## initially clean Al(110) surface with F at a coverage of 6.7 × 10¹⁴ cm⁻², recoil ejection of AlF from the surface, kick along the outward normal to the group AlF as a whole with ligands that it shared with its neighbours, which has 7 Al-Al and 1 F-Al bonds to the surface and whose Al lies 3.85 Å below the highest atom, 0.90 nm² cell at 0 K
r2SCAN results
remark: this method missed its lab check on differences between elements' cohesive energies
ΔE for removal of neutral AlF to infinity (all atoms frozen): 4.17 eV

## Ru(0001), with a quarter layer of O in hcp hollows (2×2), recoil ejection of O from the surface, outermost O atom with 3 O-Ru bonds to the surface, recoil along the outward surface normal, 1.01 nm² cell, 0 K
r2SCAN+rVV10 on r2SCAN geometries results
remark: the same calculation in r2SCAN missed its lab check on differences between elements' cohesive energies
energy cost of removing a neutral oxygen atom with all atomic positions fixed: 6.09 eV

## monolayer of MoS2, then modified (S replaced by Cl: 2.9 per nm²), recoil ejection of Mo from the surface, kick along the outward normal to the Mo atom, which has 4 Mo-S and 2 Mo-Cl bonds to the surface and lies 1.90 Å below the highest atom, 1.40 nm² cell at 0 K
HSE06 on r2SCAN geometries results
remark: not checked against measurements
energy cost of removing a neutral molybdenum atom with all atomic positions fixed: 8.93 eV

## fluorinated α-Al2O3(0001), with 15.3 bridging F per nm², then modified (O replaced by 2 F: 1.5 per nm²), recoil ejection of AlF2 from the surface, AlF<sub>2</sub> recoiling as a unit along the outward normal, bound to the surface by 3 Al–F bonds, its Al initially 1.10 Å below the uppermost atom, 1.37 nm² supercell at 0 K
r2SCAN+rVV10 on r2SCAN geometries results
remark: not checked against measurements
ΔE for removal of neutral AlF<sub>2</sub> to infinity (all atoms frozen): 8.76 eV

## rearranged form of amorphous SiO2 with free OH, then modified (added HF: 5.5 per nm²), recoil ejection of SiF2(OH) from the surface, kick along the outward normal to the group SiF2(OH) as a whole, which has 1 Si-O bond to the surface and whose Si lies 1.40 Å below the highest atom, 1.45 nm² cell at 0 K
HSE06 on r2SCAN geometries results
remark: not checked against measurements; a learned potential made the glass
ΔE for removal of neutral SiF<sub>2</sub>(OH) to infinity (all atoms frozen): 7.37 eV

## oxygen-modified germanium (100) (starting surface: clean, p(2×2) asymmetric dimers, amount added: 0.8 atoms/nm²), recoil ejection of Ge from the surface, Ge given momentum along the outward surface normal, 2 Ge-Ge and 1 Ge-O bonds to the rest of the surface, Δz = 0.07 Å below the highest atom, 1.28 nm² cell, 0 K
HSE06 on r2SCAN geometries results
remark: the same calculation in r2SCAN missed its lab check on differences between elements' cohesive energies
energy cost of removing a neutral germanium atom with all atomic positions fixed: 5.91 eV

## initially bare Mo(100), then modified (added N: 2.5 per nm²), recoil ejection of Mo from the surface, kick along the outward normal to the Mo atom, which has 9 Mo-Mo and 2 Mo-N bonds to the surface and lies 0.47 Å below the highest atom, 0.79 nm² cell at 0 K
PBEsol on r2SCAN geometries results
remark: the same calculation in r2SCAN missed its lab check on differences between elements' cohesive energies
energy cost of removing a neutral molybdenum atom with all atomic positions fixed: 8.48 eV

## silicon (100) (clean p(2×2) asymmetric-dimer starting surface, HBr uptake 3.4 nm⁻²), recoil ejection of SiBr from the surface, whole SiBr group kicked along the outward surface normal, 3 Si–Si bonds to the surface, group's Si atom 2.07 Å below the topmost atom, 1.18 nm² cell, 0 K
r2SCAN+rVV10 on r2SCAN geometries results
remark: the same calculation in r2SCAN missed its lab check on differences between elements' cohesive energies
ΔE for removal of neutral SiBr to infinity (all atoms frozen): 6.66 eV

## reconstructed m-HfO<sub>2</sub>(001) (initially bare) with 0.9 per nm² of O→2 Cl substitutions, recoil ejection of HfCl from the surface, HfCl recoiling as a unit along the outward normal, bound to the surface by 4 Hf–O bonds, its Hf initially 1.77 Å below the uppermost atom, 1.06 nm² supercell at 0 K
r2SCAN results
remark: not checked against measurements
ΔE for removal of neutral HfCl to infinity (all atoms frozen): 18.76 eV

## fluorinated wurtzite ZnO(0001), with 5.6 bridging F per nm², recoil ejection of Zn from the surface, kick along the outward normal to the Zn atom, which has 3 Zn-O and 2 Zn-F bonds to the surface and lies 1.10 Å below the highest atom, 1.08 nm² cell at 0 K
r2SCAN+rVV10 on r2SCAN geometries results
remark: not checked against measurements
energy cost of removing a neutral zinc atom with all atomic positions fixed: 8.51 eV

## amorphous InGaZnO<sub>4</sub> after 0.9 per nm² O-to-2 F replacements on the bare surface, recoil ejection of F from the surface, kick along the outward normal to the F atom, which has 1 F-In and 1 F-Ga bonds to the surface and is outermost, 1.16 nm² cell at 0 K
HSE06 on r2SCAN geometries results
remark: not checked against measurements; a learned potential made the glass
energy cost of removing a neutral fluorine atom with all atomic positions fixed: 5.65 eV

## bare zinc-blende ZnS(110), recoil ejection of S from the surface, S atom 2.05 Å below the topmost atom, with 4 S-Zn bonds to the surface, recoil along the outward surface normal, 1.22 nm² cell, 0 K
HSE06 on r2SCAN geometries results
remark: not checked against measurements
energy cost of removing a neutral sulfur atom with all atomic positions fixed: 7.04 eV

## TiN(100) slab, bare before N was replaced by 3 F at 1.4 per nm², recoil ejection of Ti from the surface, Ti kicked along the outward surface normal, bonded by 4 Ti-N and 1 Ti-F bonds, 2.04 Å beneath the topmost atom, 0.71 nm² supercell, T = 0 K
r2SCAN results
remark: not checked against measurements; the free atom's calculated spin isn't the real one's
energy cost of removing a neutral titanium atom with all atomic positions fixed: 8.38 eV

## fluorinated m-ZrO<sub>2</sub>(-111) (18.0 F/nm²), recoil ejection of O from the surface, 50° off-normal (outward) kick at a random open azimuth on the O atom 1.89 Å under the highest atom, 3-fold O-Zr bonded to the surface, 1.33 nm² surface cell at 0 K
PBEsol on r2SCAN geometries results
remark: not checked against measurements
energy cost of removing a neutral oxygen atom with all atomic positions fixed: 9.85 eV

## Si<sub>0.5</sub>Ge<sub>0.5</sub>(100)-(2×1) with one H on each dimer atom, then O added at 1.6 per nm², recoil ejection of SiHO from the surface, collective kick of the SiHO unit (shared ligands in) along the surface normal, outward, 2 Si–Ge and 1 O–Si bonds to the surface, Si at −1.36 Å relative to the highest atom, 1.22 nm² cell, 0 K
PBEsol on r2SCAN geometries results
remark: not checked against measurements
ΔE for removal of neutral SiHO to infinity (all atoms frozen): 7.25 eV

## Cu(100), with half a layer of Cl in fourfold hollows (c(2×2)), recoil ejection of CuCl from the surface, outward kick normal to the surface on all of CuCl including shared ligands, 8 Cu-Cu, 1 Cu-Cl, 3 Cl-Cu bonds to the surface, Cu 1.66 Å below the highest atom, A = 1.01 nm², T = 0 K
PBEsol on r2SCAN geometries results
remark: the same calculation in r2SCAN missed its lab check on differences between elements' cohesive energies
ΔE for removal of neutral CuCl to infinity (all atoms frozen): 4.82 eV

## bare (10-10)-oriented GaN surface, recoil ejection of Ga from the surface, 25° off-normal (outward) kick at a random open azimuth on the Ga atom 0.26 Å under the highest atom, 3-fold Ga-N bonded to the surface, 0.99 nm² surface cell at 0 K
PBEsol on r2SCAN geometries results
remark: not checked against measurements
energy cost of removing a neutral gallium atom with all atomic positions fixed: 9.34 eV

## pristine GaAs(110) after an uptake of 5.9 Cl atoms nm⁻², recoil ejection of GaCl from the surface, outward normal recoil of the whole GaCl group, 2 Ga-As and 1 Ga-Cl bonds to the surface, Ga 1.95 Å below the highest atom, 1.35 nm² cell at 0 K
PBEsol on r2SCAN geometries results
remark: not checked against measurements
ΔE for removal of neutral GaCl to infinity (all atoms frozen): 3.30 eV

## initially bare β-Si3N4(10-10), then modified (added HF: 0.8 per nm²), recoil ejection of H from the surface, kick along the outward normal to the H atom, which has 1 H-N bond to the surface and lies 1.33 Å below the highest atom, 1.32 nm² cell at 0 K
PBEsol on r2SCAN geometries results
remark: not checked against measurements
energy cost of removing a neutral hydrogen atom with all atomic positions fixed: 4.29 eV

## bare W(100), recoil ejection of W from the surface, kick 25° from the outward normal at a random open azimuth to the W atom, which has 9 W-W bonds to the surface and is outermost, 0.80 nm² cell at 0 K
RPBE on r2SCAN geometries results
remark: the same calculation in r2SCAN missed its lab check on differences between elements' cohesive energies; the free atom's calculated spin isn't the real one's
energy cost of removing a neutral tungsten atom with all atomic positions fixed: 7.39 eV

## MgO(100) slab, bare before O was replaced by 2 F at 2.8 per nm², recoil ejection of F from the surface, F atom 2.01 Å below the topmost atom, with 4 F-Mg bonds to the surface, recoil along the outward surface normal, 1.41 nm² cell, 0 K
HSE06 on r2SCAN geometries results
remark: not checked against measurements
energy cost of removing a neutral fluorine atom with all atomic positions fixed: 7.40 eV